DFT results

ScSbO4 (No. 14); DFT-r2SCAN; convex hull distance ΔE_hull 0.0 meV atom⁻¹; cohesive energy of the solid 5.55 eV per atom; density 5.40 g/cm3; formation enthalpy with spin-orbit coupling -2.549 eV per atom
Rh3ZnGa2 (P4/mmm); DFT-r2SCAN; second-order elastic constant C11 322 GPa; second-order elastic constant C12 156 GPa; second-order elastic constant C13 151 GPa; second-order elastic constant C33 316 GPa; second-order elastic constant C44 101 GPa; second-order elastic constant C66 103 GPa